La2HgO2S2 [P42/nmc]
functional: HSE06
calculated least direct gap: 2.64 eV
calculated band gap with spin-orbit coupling: 2.61 eV
calculated least direct gap with spin-orbit coupling: 2.61 eV

Hg2Tl6Se2S [C2/m]
functional: r²SCAN+rVV10
calculated least direct gap: 0.55 eV
calculated band gap with spin-orbit coupling: 0.17 eV

MoHf2Ba3O9 [C2/m]
functional: HSE06
calculated least direct gap: 1.28 eV

GaH4Br [P1]
functional: HSE06
calculated least direct gap: 4.10 eV
calculated band gap with spin-orbit coupling: 3.54 eV
calculated least direct gap with spin-orbit coupling: 4.08 eV

Tc3Ba4O10 [I4/mmm]
functional: HSE06
calculated least direct gap: 2.79 eV

InMgNaCl6 [P-31c]
functional: HSE06
calculated least direct gap: 5.20 eV
calculated band gap with spin-orbit coupling: 5.20 eV

Sn(SeO3)2 [P21/c]
functional: HSE06
calculated least direct gap: 5.25 eV
calculated band gap with spin-orbit coupling: 4.95 eV
calculated least direct gap with spin-orbit coupling: 5.25 eV

SrZnSnF6 [P312]
functional: HSE06
calculated least direct gap: 5.07 eV
calculated band gap with spin-orbit coupling: 4.72 eV
calculated least direct gap with spin-orbit coupling: 5.04 eV

C12H6O2Br4 [C2]
functional: HSE06
calculated least direct gap: 4.09 eV
calculated band gap with spin-orbit coupling: 3.99 eV

HfH2Po [R3m]
functional: HSE06
calculated least direct gap: 1.13 eV
calculated band gap with spin-orbit coupling: 0.24 eV
calculated least direct gap with spin-orbit coupling: 0.58 eV

Ta2SrBa3O9 [P-3m1]
functional: HSE06
calculated least direct gap: 5.06 eV
calculated band gap with spin-orbit coupling: 4.88 eV
calculated least direct gap with spin-orbit coupling: 4.98 eV

Ag2TiV2Se6 [C2/m]
functional: HSE06
calculated least direct gap: 0.16 eV

antimony trisulfide (Sb2S3) [P21/m]
functional: HSE06
calculated least direct gap: 1.52 eV
calculated band gap with spin-orbit coupling: 1.40 eV
calculated least direct gap with spin-orbit coupling: 1.40 eV
lab value: Sb2S3 (Pnma): smallest direct gap 1.72 eV (single crystal, direct, optical absorption); Sb2S3 (antimonite, Pnma): band gap 1.7 eV

Bi2SrTe4 [R-3m]
functional: HSE06
calculated least direct gap: 1.12 eV
calculated band gap with spin-orbit coupling: 0.08 eV
calculated least direct gap with spin-orbit coupling: 0.08 eV

InHg2RbTe4 [I222]
functional: HSE06
calculated least direct gap: 2.01 eV
calculated band gap with spin-orbit coupling: 1.76 eV
calculated least direct gap with spin-orbit coupling: 1.76 eV

C7H9NO6S [P-1]
functional: HSE06
calculated least direct gap: 4.39 eV
calculated band gap with spin-orbit coupling: 4.28 eV

KGeICl2 [P21/m]
functional: r²SCAN+rVV10
calculated least direct gap: 2.41 eV
calculated band gap with spin-orbit coupling: 2.30 eV

ZrAgCl5 [C2/c]
functional: HSE06
calculated least direct gap: 3.73 eV
calculated band gap with spin-orbit coupling: 3.69 eV

MoSc3K3O8 [C2/m]
functional: HSE06
calculated least direct gap: 1.80 eV

PuBaLiO5 [C2/c]
functional: HSE06
calculated least direct gap: 3.15 eV

V2O2(OH)3 [Cm]
functional: HSE06
calculated least direct gap: 2.67 eV

Sr2Cs3Br5Cl2 [I4/mmm]
functional: HSE06
calculated least direct gap: 5.73 eV
calculated band gap with spin-orbit coupling: 5.45 eV

RbKAu4P2 [I-4m2]
functional: r²SCAN+rVV10
calculated least direct gap: 0.70 eV
calculated band gap with spin-orbit coupling: 0.53 eV

SnAgYS3 [Pnma]
functional: HSE06
calculated least direct gap: 1.89 eV
calculated band gap with spin-orbit coupling: 1.84 eV
calculated least direct gap with spin-orbit coupling: 1.84 eV